Relaxed structures from a DFT study of Mn on W's site beside O on Se's site in free-standing monolayer 2H-WSe2

They can include metastable forms and reference structures, such as a clean host or a free molecule. Learned potentials proposed many of the starting structures, and made any amorphous part.

A slab (MnOSe71W35, charge +1), relaxed in HSE06:
108
Lattice="19.7233 0 0 -9.8616 17.0809 0 0 0 19" pbc="T T F"
Se 0 1.914 7.704
Se 3.28 1.916 7.914
Se 16.443 1.915 7.916
Se -1.657 4.766 7.882
Se 1.657 4.766 7.881
Se 4.941 4.751 7.941
Se 14.782 4.751 7.942
Se -3.293 7.597 7.943
Se 0 7.614 7.92
Se 3.293 7.598 7.942
Se -1.645 10.449 7.95
Se 1.645 10.449 7.95
Se -6.56 13.279 7.93
Se 6.56 13.279 7.931
Se -4.916 16.127 7.924
Se 4.916 16.127 7.926
Se 6.572 1.906 7.959
Se 9.862 1.906 7.968
Se 13.152 1.905 7.96
Se 8.221 4.745 7.969
Se 11.503 4.745 7.969
Se 6.577 7.591 7.961
Se 9.862 7.588 7.971
Se 13.146 7.59 7.962
Se -4.934 10.438 7.961
Se 4.934 10.439 7.961
Se 8.216 10.43 7.964
Se 11.507 10.43 7.964
Se -3.285 13.29 7.96
Se 0 13.294 7.957
Se 3.285 13.29 7.961
Se 9.861 13.271 7.954
Se -8.246 16.14 7.973
Se -1.641 16.142 7.962
Se 1.642 16.142 7.963
Se 8.246 16.14 7.974
Mn 0 0.22 9.499
W -1.544 2.849 9.498
W 1.544 2.849 9.497
W 3.314 0.009 9.576
W 6.56 0.004 9.616
W 9.862 0.01 9.628
W 13.163 0.004 9.617
W 16.409 0.009 9.578
W 8.211 2.848 9.629
W 11.512 2.848 9.63
W 4.904 2.858 9.601
W 14.82 2.858 9.603
W -3.28 5.682 9.59
W 0 5.689 9.553
W 3.28 5.682 9.589
W 6.568 5.693 9.622
W 9.862 5.693 9.634
W 13.155 5.693 9.623
W -4.929 8.536 9.619
W -1.642 8.539 9.6
W 1.642 8.539 9.6
W 4.929 8.536 9.618
W 8.214 8.538 9.63
W 11.509 8.538 9.63
W -6.577 11.398 9.621
W -3.288 11.388 9.618
W 0 11.392 9.615
W 3.288 11.388 9.618
W 6.577 11.398 9.622
W 9.862 11.381 9.624
W -8.192 14.193 9.605
W -4.944 14.246 9.611
W -1.642 14.243 9.621
W 1.643 14.243 9.622
W 4.944 14.246 9.612
W 8.192 14.193 9.606
O 0 1.96 10.488
Se 3.179 1.916 11.214
Se 16.545 1.915 11.215
Se -1.601 4.694 11.22
Se 1.601 4.694 11.219
Se 0 7.568 11.246
Se -8.298 16.207 11.156
Se 8.299 16.207 11.157
Se 6.541 1.905 11.276
Se 9.861 1.903 11.292
Se 13.182 1.905 11.277
Se 4.906 4.742 11.271
Se 8.209 4.745 11.291
Se 11.514 4.745 11.292
Se 14.818 4.742 11.272
Se -3.271 7.573 11.265
Se 3.272 7.573 11.264
Se 6.565 7.588 11.288
Se 9.862 7.591 11.294
Se 13.158 7.588 11.289
Se -4.929 10.437 11.28
Se -1.641 10.432 11.273
Se 1.641 10.431 11.273
Se 4.929 10.437 11.28
Se 8.214 10.439 11.288
Se 11.509 10.439 11.288
Se -6.566 13.296 11.295
Se -3.293 13.292 11.274
Se 0 13.288 11.282
Se 3.293 13.292 11.275
Se 6.567 13.296 11.296
Se 9.862 13.294 11.27
Se -4.952 16.143 11.278
Se -1.653 16.141 11.283
Se 1.652 16.141 11.283
Se 4.952 16.143 11.28

A slab (MnOSe71W35, net moment 3 μB), relaxed in HSE06:
108
Lattice="19.7233 0 0 -9.8616 17.0809 0 0 0 19" pbc="T T F"
Se 0.009 1.949 7.707
Se 3.268 1.926 7.937
Se 16.475 1.91 7.929
Se 14.792 4.746 7.95
Se -1.656 4.77 7.899
Se 1.665 4.781 7.892
Se 4.945 4.753 7.946
Se -3.291 7.596 7.948
Se -0.001 7.616 7.925
Se 3.293 7.6 7.945
Se 6.535 13.247 7.927
Se -6.553 13.268 7.933
Se 9.862 13.275 7.942
Se -8.212 16.13 7.948
Se -4.9 16.122 7.918
Se 4.892 16.116 7.924
Se 8.14 16.066 7.883
Se 6.573 1.906 7.962
Se 9.866 1.905 7.97
Se 13.16 1.904 7.959
Se 8.225 4.744 7.972
Se 11.509 4.743 7.972
Se 6.58 7.589 7.964
Se 9.866 7.585 7.972
Se 13.151 7.587 7.967
Se -4.929 10.432 7.961
Se -1.646 10.445 7.952
Se 1.639 10.444 7.95
Se 4.924 10.427 7.957
Se 8.217 10.426 7.959
Se 11.51 10.429 7.962
Se -3.282 13.284 7.959
Se -0.005 13.289 7.956
Se 3.269 13.278 7.952
Se -1.639 16.139 7.961
Se 1.633 16.136 7.959
W -1.502 2.855 9.508
W 1.541 2.885 9.52
Mn 9.744 16.961 9.483
W 3.352 0.008 9.58
W 6.567 -0.001 9.616
W 9.862 0.005 9.626
W 13.149 -0.001 9.612
W 8.216 2.846 9.631
W 11.519 2.844 9.63
W 14.829 2.848 9.604
W 4.91 2.862 9.608
W -3.28 5.69 9.6
W 0.004 5.702 9.562
W 3.29 5.696 9.596
W 6.574 5.694 9.626
W 9.867 5.691 9.635
W 13.16 5.689 9.627
W -4.925 8.535 9.623
W -1.642 8.541 9.605
W 1.641 8.541 9.604
W 4.928 8.535 9.62
W 8.219 8.537 9.628
W 11.511 8.537 9.63
W -6.571 11.389 9.619
W -3.287 11.385 9.619
W -0.003 11.389 9.616
W 3.281 11.383 9.616
W 6.566 11.378 9.616
W 9.861 11.384 9.613
W -8.185 14.216 9.588
W -4.935 14.24 9.609
W -1.643 14.239 9.621
W 1.636 14.235 9.619
W 4.92 14.227 9.603
W 8.169 14.192 9.58
W 6.539 17.061 9.57
O 0.034 2.054 10.5
Se 3.182 1.918 11.216
Se 16.566 1.898 11.204
Se -1.599 4.705 11.229
Se 1.614 4.727 11.236
Se 9.856 13.309 11.244
Se 8.207 16.146 11.208
Se -8.277 16.206 11.163
Se 6.547 1.902 11.277
Se 9.867 1.9 11.291
Se 13.189 1.898 11.275
Se 4.914 4.746 11.276
Se 8.215 4.743 11.292
Se 11.518 4.74 11.292
Se 14.821 4.732 11.274
Se -3.271 7.577 11.273
Se 0.001 7.576 11.254
Se 3.275 7.581 11.27
Se 6.57 7.59 11.288
Se 9.865 7.591 11.293
Se 13.159 7.587 11.289
Se -4.928 10.437 11.282
Se -1.642 10.432 11.276
Se 1.638 10.431 11.275
Se 4.923 10.432 11.28
Se 8.218 10.442 11.281
Se 11.505 10.444 11.282
Se -6.573 13.296 11.281
Se -3.292 13.288 11.275
Se -0.003 13.284 11.282
Se 3.282 13.283 11.275
Se 6.556 13.279 11.276
Se -4.935 16.134 11.285
Se -1.649 16.137 11.282
Se 1.646 16.134 11.281
Se 4.93 16.129 11.266

A slab (MnOSe71W35, net moment 3 μB), relaxed in HSE06:
108
Lattice="19.7233 0 0 -9.8616 17.0809 0 0 0 19" pbc="T T F"
Se 0.002 2.069 7.665
Se 3.255 1.908 7.947
Se 16.473 1.909 7.947
Se -1.668 4.815 7.903
Se 1.672 4.814 7.903
Se 0.002 7.642 7.945
Se 6.564 1.902 7.989
Se 9.864 1.903 8
Se 13.164 1.902 7.989
Se 4.939 4.749 7.973
Se 8.221 4.74 8
Se 11.507 4.74 8.001
Se 14.789 4.749 7.973
Se -3.293 7.614 7.972
Se 3.298 7.614 7.971
Se 6.578 7.586 7.996
Se 9.864 7.581 8.006
Se 13.15 7.586 7.997
Se -4.928 10.436 7.995
Se 4.933 10.436 7.994
Se 8.217 10.42 8.001
Se 11.512 10.419 8.001
Se -1.643 10.46 7.982
Se 1.648 10.46 7.981
Se -6.547 13.258 7.967
Se -3.281 13.29 7.994
Se 0.002 13.298 7.989
Se 3.286 13.29 7.993
Se 6.553 13.259 7.966
Se 9.864 13.254 7.997
Se -8.237 16.1 8.006
Se -4.917 16.122 7.963
Se -1.64 16.141 7.992
Se 1.645 16.141 7.992
Se 4.922 16.122 7.962
Se 8.244 16.102 8.007
W -1.525 2.902 9.506
W 1.529 2.901 9.506
W 6.564 0.001 9.646
W 13.165 0.001 9.646
Mn -0.002 0.174 9.579
W 4.893 2.852 9.628
W 14.835 2.853 9.628
W -3.284 5.707 9.62
W 0.002 5.724 9.573
W 3.288 5.707 9.619
W -1.64 8.554 9.631
W 1.645 8.554 9.63
W 0.003 11.399 9.647
W -8.175 14.158 9.643
W -4.936 14.237 9.647
W 4.941 14.237 9.646
W 8.18 14.157 9.643
W -6.56 17.068 9.61
W 6.565 17.069 9.61
W 9.864 0.006 9.657
W 8.209 2.843 9.659
W 11.519 2.843 9.659
W 6.568 5.687 9.654
W 9.864 5.684 9.665
W 13.16 5.687 9.654
W -4.925 8.538 9.653
W 4.93 8.538 9.653
W 8.216 8.528 9.665
W 11.512 8.528 9.665
W -6.567 11.383 9.659
W -3.284 11.391 9.653
W 3.289 11.391 9.652
W 6.572 11.383 9.658
W 9.864 11.364 9.661
W -1.639 14.243 9.653
W 1.645 14.244 9.653
O 0.002 2.098 10.515
Se 3.146 1.919 11.226
Se 16.582 1.919 11.226
Se -1.601 4.73 11.241
Se 1.606 4.73 11.241
Se -8.267 16.158 11.22
Se 8.272 16.158 11.22
Se 6.532 1.903 11.303
Se 9.864 1.901 11.319
Se 13.196 1.903 11.303
Se 4.902 4.736 11.298
Se 8.209 4.737 11.321
Se 11.519 4.737 11.321
Se 14.826 4.736 11.298
Se -3.268 7.586 11.3
Se 0.003 7.586 11.276
Se 3.273 7.586 11.299
Se 6.565 7.58 11.321
Se 9.864 7.58 11.327
Se 13.163 7.58 11.321
Se -4.921 10.433 11.317
Se -1.637 10.439 11.307
Se 1.643 10.44 11.306
Se 4.926 10.433 11.316
Se 8.214 10.425 11.324
Se 11.514 10.425 11.324
Se -6.551 13.276 11.335
Se -3.286 13.293 11.31
Se 0.003 13.292 11.315
Se 3.291 13.293 11.309
Se 6.556 13.276 11.334
Se 9.864 13.272 11.304
Se -4.948 16.142 11.306
Se -1.65 16.142 11.313
Se 1.655 16.142 11.313
Se 4.953 16.142 11.306

A slab (MnOSe71W35, net moment 5 μB), relaxed in HSE06:
108
Lattice="19.7233 0 0 -9.8616 17.0809 0 0 0 19" pbc="T T F"
Se 0 1.957 7.71
Se 3.253 1.921 7.942
Se 16.469 1.921 7.941
Se -1.661 4.783 7.888
Se 1.661 4.783 7.888
Se 4.939 4.75 7.944
Se 14.784 4.75 7.944
Se -3.292 7.599 7.943
Se 0 7.618 7.921
Se 3.293 7.599 7.943
Se -1.642 10.445 7.945
Se 1.642 10.445 7.945
Se -6.537 13.253 7.922
Se 6.537 13.253 7.922
Se 9.862 13.274 7.926
Se -8.137 16.096 7.895
Se -4.873 16.114 7.903
Se 4.873 16.114 7.903
Se 8.137 16.095 7.895
Se 6.569 1.906 7.958
Se 9.862 1.905 7.966
Se 13.154 1.906 7.958
Se 8.219 4.743 7.969
Se 11.504 4.743 7.969
Se 6.576 7.588 7.959
Se 9.862 7.584 7.965
Se 13.147 7.588 7.959
Se -4.924 10.428 7.95
Se 4.924 10.428 7.95
Se 8.214 10.426 7.952
Se 11.509 10.426 7.952
Se -3.271 13.279 7.95
Se 0 13.288 7.951
Se 3.271 13.279 7.95
Se -1.632 16.138 7.958
Se 1.632 16.138 7.957
W -1.519 2.898 9.519
W 1.518 2.899 9.52
Mn 9.861 16.828 9.453
W 9.862 0.007 9.624
W 8.212 2.845 9.628
W 11.511 2.845 9.628
W 4.907 2.86 9.604
W 14.817 2.86 9.604
W -3.286 5.694 9.595
W 0 5.705 9.56
W 3.286 5.694 9.595
W 6.568 5.694 9.622
W 9.862 5.692 9.631
W 13.155 5.694 9.622
W -4.928 8.537 9.616
W -1.642 8.544 9.6
W 1.642 8.543 9.6
W 4.928 8.537 9.616
W 8.217 8.538 9.622
W 11.507 8.538 9.622
W -6.565 11.38 9.609
W -3.283 11.382 9.612
W 0 11.389 9.611
W 3.283 11.382 9.612
W 6.565 11.38 9.609
W 9.862 11.387 9.602
W -8.175 14.201 9.57
W -4.922 14.236 9.599
W -1.637 14.236 9.616
W 1.637 14.236 9.616
W 4.922 14.236 9.599
W 8.175 14.201 9.569
W -6.481 17.062 9.567
W -3.288 17.078 9.612
W 3.287 17.078 9.611
W 6.481 17.063 9.566
O 0 2.086 10.5
Se 3.17 1.906 11.199
Se 16.553 1.906 11.199
Se -1.609 4.732 11.239
Se 1.609 4.732 11.239
Se 0 7.581 11.25
Se 9.862 13.311 11.233
Se -8.226 16.176 11.166
Se 8.225 16.176 11.166
Se 6.543 1.901 11.274
Se 9.862 1.901 11.29
Se 13.18 1.9 11.274
Se 4.91 4.742 11.273
Se 8.211 4.744 11.288
Se 11.513 4.744 11.288
Se 14.814 4.742 11.273
Se -3.275 7.583 11.267
Se 3.275 7.583 11.267
Se 6.569 7.591 11.283
Se 9.862 7.593 11.287
Se 13.154 7.591 11.283
Se -4.925 10.434 11.276
Se -1.64 10.433 11.271
Se 1.64 10.433 11.271
Se 4.926 10.435 11.276
Se 8.219 10.445 11.272
Se 11.504 10.445 11.272
Se -6.564 13.286 11.266
Se -3.285 13.283 11.269
Se 0 13.283 11.279
Se 3.286 13.283 11.269
Se 6.564 13.286 11.265
Se -4.916 16.124 11.283
Se -1.644 16.135 11.279
Se 1.645 16.135 11.279
Se 4.916 16.124 11.282

A slab (MnOSe71W35, charge -1, net moment 2 μB), relaxed in r2SCAN+rVV10:
108
Lattice="19.7951 0 0 -9.8975 17.143 0 0 0 19" pbc="T T F"
Se 0 2.042 7.667
Se 3.262 1.911 7.942
Se 16.534 1.911 7.942
Se -1.671 4.812 7.911
Se 1.671 4.811 7.911
Se 0 7.659 7.948
Se 6.583 1.905 7.985
Se 9.898 1.906 7.998
Se 13.212 1.906 7.985
Se 4.951 4.762 7.973
Se 8.247 4.755 8.002
Se 11.548 4.755 8.002
Se 14.844 4.763 7.973
Se -3.306 7.636 7.974
Se 3.306 7.636 7.974
Se 6.598 7.612 7.999
Se 9.897 7.607 8.006
Se 13.197 7.612 7.999
Se -4.953 10.476 7.993
Se -1.653 10.492 7.983
Se 1.653 10.492 7.983
Se 4.953 10.476 7.993
Se 8.244 10.456 8.001
Se 11.551 10.456 8.001
Se -6.602 13.322 7.973
Se -3.303 13.335 7.99
Se 0 13.343 7.987
Se 3.303 13.335 7.99
Se 6.602 13.322 7.974
Se 9.897 13.281 7.967
Se -8.298 16.177 7.976
Se -4.95 16.179 7.955
Se -1.652 16.195 7.991
Se 1.652 16.195 7.991
Se 4.95 16.179 7.955
Se 8.298 16.176 7.976
Mn -0.001 0.091 9.533
W -1.519 2.881 9.51
W 1.52 2.88 9.51
W 4.907 2.857 9.628
W 14.888 2.857 9.628
W -3.296 5.72 9.625
W 0 5.734 9.58
W 3.296 5.72 9.625
W -1.647 8.579 9.635
W 1.647 8.578 9.636
W 0 11.437 9.65
W 8.274 14.228 9.633
W 11.522 14.228 9.633
W -4.962 14.292 9.643
W 4.962 14.292 9.643
W -6.61 17.123 9.599
W -3.322 17.141 9.643
W 3.321 17.141 9.644
W 6.611 17.122 9.599
W 9.897 0.002 9.657
W 8.235 2.848 9.66
W 11.56 2.848 9.66
W 6.587 5.704 9.658
W 9.898 5.703 9.669
W 13.208 5.704 9.658
W -4.944 8.571 9.657
W 4.944 8.571 9.657
W 8.245 8.557 9.668
W 11.551 8.557 9.668
W -6.595 11.431 9.658
W -3.303 11.43 9.654
W 3.302 11.43 9.654
W 6.595 11.431 9.659
W 9.898 11.409 9.66
W -1.652 14.289 9.653
W 1.652 14.289 9.653
O -0.001 2.076 10.526
Se 3.153 1.911 11.227
Se 16.643 1.911 11.227
Se -1.608 4.727 11.246
Se 1.608 4.727 11.246
Se -8.344 16.256 11.207
Se 8.344 16.256 11.209
Se 6.55 1.903 11.305
Se 9.898 1.902 11.322
Se 13.245 1.903 11.306
Se 4.915 4.746 11.304
Se 8.236 4.75 11.325
Se 11.559 4.75 11.325
Se 14.88 4.746 11.304
Se -3.283 7.609 11.306
Se 0 7.605 11.285
Se 3.283 7.609 11.306
Se 6.585 7.607 11.325
Se 9.898 7.607 11.333
Se 13.21 7.607 11.325
Se -4.947 10.477 11.322
Se -1.648 10.476 11.311
Se 1.648 10.475 11.311
Se 4.947 10.476 11.323
Se 8.242 10.466 11.326
Se 11.554 10.467 11.326
Se -6.611 13.347 11.318
Se -3.311 13.342 11.311
Se 0 13.339 11.317
Se 3.311 13.342 11.312
Se 6.611 13.347 11.319
Se 9.898 13.312 11.324
Se -4.988 16.201 11.302
Se -1.665 16.197 11.313
Se 1.664 16.197 11.313
Se 4.988 16.202 11.302

A slab (MnOSe71W35, charge -1, net moment 2 μB), relaxed in r2SCAN+rVV10:
108
Lattice="19.7951 0 0 -9.8975 17.143 0 0 0 19" pbc="T T F"
Se -0.018 1.908 7.697
Se 3.269 1.911 7.92
Se 16.489 1.937 7.902
Se -1.665 4.77 7.894
Se 1.653 4.765 7.893
Se 4.948 4.758 7.948
Se 14.834 4.77 7.948
Se -3.304 7.623 7.948
Se -0.001 7.634 7.928
Se -6.596 13.328 7.938
Se 6.614 13.346 7.94
Se 9.899 13.292 7.928
Se -4.942 16.177 7.921
Se 4.958 16.191 7.917
Se 6.585 1.902 7.96
Se 9.893 1.906 7.971
Se 13.198 1.908 7.962
Se 8.243 4.756 7.974
Se 11.542 4.759 7.973
Se 3.301 7.619 7.951
Se 6.595 7.614 7.968
Se 9.894 7.612 7.975
Se 13.194 7.617 7.969
Se -4.95 10.474 7.963
Se -1.649 10.482 7.956
Se 1.654 10.483 7.955
Se 4.955 10.479 7.963
Se 8.243 10.465 7.971
Se 11.552 10.463 7.97
Se -3.299 13.332 7.962
Se 0.004 13.338 7.959
Se 3.31 13.339 7.964
Se -8.308 16.2 7.982
Se -1.649 16.192 7.964
Se 1.655 16.195 7.963
Se 8.356 16.248 8
Mn 0.069 0.25 9.474
W -1.587 2.839 9.506
W 1.517 2.837 9.505
W 9.899 0 9.629
W 16.478 0.042 9.57
W 8.233 2.849 9.633
W 4.911 2.856 9.604
W 11.549 2.853 9.633
W 14.87 2.867 9.605
W -3.29 5.706 9.598
W -0.003 5.704 9.562
W 3.282 5.695 9.598
W 6.583 5.707 9.629
W 9.893 5.709 9.64
W 13.199 5.712 9.63
W -4.943 8.568 9.627
W -1.648 8.567 9.609
W 1.645 8.568 9.608
W 4.943 8.568 9.626
W 8.242 8.562 9.636
W 11.547 8.564 9.637
W -6.592 11.437 9.627
W -3.299 11.425 9.624
W 0.004 11.43 9.621
W 3.304 11.429 9.623
W 6.598 11.448 9.625
W 9.899 11.422 9.626
W 8.29 14.247 9.599
W 11.525 14.225 9.599
W -4.96 14.295 9.614
W -1.647 14.286 9.625
W 1.654 14.29 9.624
W 4.975 14.307 9.611
W -6.586 17.127 9.573
W -3.32 17.135 9.617
W 3.325 17.135 9.615
O -0.014 1.956 10.505
Se -8.365 16.286 11.138
Se 8.41 16.332 11.113
Se 3.172 1.904 11.212
Se 16.591 1.925 11.23
Se -1.612 4.698 11.226
Se 1.597 4.692 11.228
Se 6.554 1.899 11.279
Se 9.893 1.901 11.295
Se 13.229 1.903 11.278
Se 4.914 4.745 11.277
Se 8.232 4.753 11.297
Se 11.552 4.756 11.299
Se 14.868 4.757 11.278
Se -3.283 7.599 11.277
Se -0.001 7.589 11.257
Se 3.281 7.596 11.273
Se 6.584 7.611 11.295
Se 9.894 7.615 11.303
Se 13.205 7.615 11.296
Se -4.946 10.476 11.291
Se -1.645 10.468 11.281
Se 1.652 10.47 11.281
Se 4.952 10.482 11.288
Se 8.242 10.477 11.291
Se 11.552 10.476 11.293
Se -3.308 13.338 11.281
Se 0.005 13.334 11.288
Se 3.32 13.346 11.276
Se 9.898 13.324 11.292
Se -6.609 13.354 11.291
Se 6.626 13.372 11.286
Se -4.982 16.195 11.282
Se -1.66 16.192 11.285
Se 1.668 16.196 11.285
Se 5 16.21 11.279

A slab (MnOSe71W35, charge -1, net moment 4 μB), relaxed in r2SCAN+rVV10:
108
Lattice="19.7951 0 0 -9.8975 17.143 0 0 0 19" pbc="T T F"
Se -0.025 2.025 7.669
Se 3.257 1.907 7.943
Se -1.678 4.832 7.893
Se 1.664 4.788 7.92
Se 0.003 7.655 7.946
Se 4.926 16.175 7.942
Se 6.582 1.906 7.986
Se 9.892 1.908 7.997
Se 13.202 1.909 7.986
Se 16.522 1.918 7.954
Se 4.946 4.758 7.977
Se 8.242 4.757 8.001
Se 11.541 4.758 8
Se 14.835 4.769 7.968
Se -3.307 7.639 7.97
Se 3.304 7.628 7.975
Se 6.595 7.613 7.999
Se 9.893 7.611 8.003
Se 13.192 7.616 7.995
Se -4.945 10.472 7.986
Se -1.646 10.49 7.979
Se 1.656 10.489 7.982
Se 4.954 10.477 7.993
Se 8.245 10.465 8.001
Se 11.549 10.461 7.997
Se -6.578 13.305 7.965
Se -3.29 13.33 7.985
Se 0.005 13.34 7.985
Se 3.303 13.333 7.991
Se 6.608 13.335 7.984
Se 9.9 13.3 7.968
Se -8.233 16.14 7.952
Se -4.929 16.176 7.957
Se -1.646 16.193 7.988
Se 1.647 16.196 7.991
Se 8.278 16.211 7.994
W 1.503 2.848 9.513
W -1.539 2.926 9.508
W 4.903 2.851 9.63
W 14.875 2.869 9.628
W -3.3 5.725 9.62
W -0.009 5.731 9.578
W 3.29 5.713 9.627
W -1.646 8.578 9.632
W 1.649 8.575 9.635
W -3.296 11.426 9.65
W 0.003 11.434 9.648
W 11.559 14.218 9.63
W -4.947 14.282 9.64
W 4.956 14.3 9.645
W 8.279 14.257 9.636
Mn -9.755 17.097 9.551
W -6.591 17.12 9.6
W -3.308 17.14 9.644
W 3.314 17.141 9.645
W 6.545 17.127 9.606
W 9.895 0.003 9.657
W 8.231 2.85 9.66
W 11.552 2.851 9.659
W 6.584 5.705 9.658
W 9.892 5.708 9.667
W 13.202 5.711 9.654
W -4.945 8.571 9.652
W 4.941 8.569 9.657
W 8.243 8.562 9.666
W 11.547 8.561 9.664
W -6.586 11.422 9.654
W 3.303 11.428 9.654
W 6.596 11.434 9.658
W 9.9 11.421 9.657
W -1.645 14.287 9.651
W 1.651 14.288 9.653
O -0.047 2.042 10.488
Se 3.15 1.904 11.233
Se 16.628 1.921 11.219
Se 1.597 4.709 11.241
Se -8.273 16.206 11.236
Se 8.326 16.286 11.205
Se 6.55 1.902 11.307
Se 9.893 1.904 11.323
Se 13.235 1.908 11.305
Se -1.618 4.748 11.257
Se 4.912 4.743 11.304
Se 8.233 4.753 11.326
Se 11.554 4.755 11.323
Se 14.872 4.757 11.302
Se -3.285 7.612 11.302
Se 0.001 7.603 11.282
Se 3.28 7.604 11.307
Se 6.584 7.609 11.325
Se 9.895 7.612 11.331
Se 13.206 7.612 11.322
Se -4.94 10.472 11.32
Se -1.643 10.472 11.308
Se 1.649 10.472 11.31
Se 4.948 10.477 11.322
Se 8.245 10.475 11.323
Se 11.554 10.471 11.322
Se -6.587 13.328 11.319
Se -3.299 13.335 11.31
Se 0.003 13.335 11.317
Se 3.309 13.338 11.312
Se 9.905 13.327 11.319
Se 6.616 13.357 11.312
Se -4.966 16.194 11.3
Se -1.658 16.193 11.315
Se 1.658 16.197 11.313
Se 4.96 16.197 11.322

A slab (MnOSe71W35, charge -1, net moment 6 μB), relaxed in r2SCAN+rVV10:
108
Lattice="19.7951 0 0 -9.8975 17.143 0 0 0 19" pbc="T T F"
Se 0 2.024 7.669
Se -1.672 4.824 7.893
Se 1.673 4.824 7.893
Se 0 7.661 7.942
Se -4.91 16.167 7.938
Se 4.911 16.167 7.938
Se 3.258 1.909 7.96
Se 6.587 1.908 7.986
Se 9.897 1.909 7.994
Se 13.208 1.908 7.985
Se 16.536 1.909 7.958
Se 4.953 4.765 7.969
Se 8.248 4.758 8
Se 11.547 4.758 8
Se 14.842 4.765 7.968
Se -3.307 7.637 7.969
Se 3.307 7.637 7.97
Se 6.6 7.615 7.995
Se 9.898 7.61 8.001
Se 13.195 7.615 7.995
Se -4.949 10.474 7.986
Se -1.651 10.491 7.977
Se 1.651 10.491 7.977
Se 4.949 10.474 7.986
Se 8.245 10.462 8
Se 11.55 10.462 8
Se -6.591 13.317 7.977
Se -3.294 13.329 7.988
Se 0 13.34 7.982
Se 3.294 13.329 7.988
Se 6.591 13.317 7.976
Se 9.898 13.298 7.967
Se -8.223 16.173 7.966
Se -1.644 16.194 7.989
Se 1.644 16.194 7.989
Se 8.223 16.172 7.966
W -1.514 2.921 9.507
W 1.513 2.921 9.507
W 4.912 2.866 9.628
W 14.883 2.865 9.627
W -3.295 5.722 9.619
W 0 5.734 9.573
W 3.296 5.722 9.62
W -1.647 8.58 9.629
W 1.647 8.58 9.63
W -3.299 11.425 9.65
W 0 11.436 9.645
W 3.299 11.425 9.65
W 8.258 14.226 9.636
W 11.538 14.226 9.636
W -4.946 14.293 9.643
W 4.947 14.293 9.643
Mn 9.898 16.91 9.567
W -6.523 17.111 9.608
W -3.31 17.137 9.644
W 3.311 17.137 9.643
W 6.524 17.111 9.607
W 9.898 0.006 9.656
W 8.239 2.85 9.658
W 11.556 2.85 9.658
W 6.587 5.708 9.654
W 9.898 5.708 9.665
W 13.208 5.708 9.654
W -4.944 8.572 9.652
W 4.944 8.572 9.652
W 8.246 8.56 9.664
W 11.549 8.56 9.664
W -6.586 11.425 9.656
W 6.587 11.425 9.656
W 9.898 11.421 9.658
W -1.645 14.286 9.651
W 1.645 14.286 9.651
O 0 2.051 10.471
Se 3.154 1.911 11.214
Se 16.641 1.911 11.213
Se -8.263 16.235 11.24
Se 8.263 16.235 11.24
Se 6.555 1.907 11.304
Se 9.898 1.905 11.323
Se 13.24 1.906 11.304
Se -1.607 4.744 11.254
Se 1.608 4.745 11.254
Se 4.917 4.752 11.302
Se 8.237 4.754 11.322
Se 11.559 4.754 11.321
Se 14.879 4.752 11.302
Se -3.283 7.611 11.3
Se 0 7.607 11.277
Se 3.283 7.611 11.3
Se 6.587 7.61 11.322
Se 9.898 7.611 11.331
Se 13.209 7.61 11.321
Se -4.942 10.473 11.321
Se -1.645 10.472 11.308
Se 1.645 10.473 11.308
Se 4.942 10.473 11.321
Se 8.242 10.47 11.321
Se 11.553 10.47 11.321
Se -6.598 13.337 11.315
Se -3.3 13.333 11.31
Se 0 13.334 11.317
Se 3.3 13.333 11.31
Se 6.598 13.338 11.315
Se 9.898 13.322 11.323
Se -4.943 16.186 11.325
Se -1.654 16.195 11.313
Se 1.655 16.195 11.312
Se 4.943 16.186 11.324
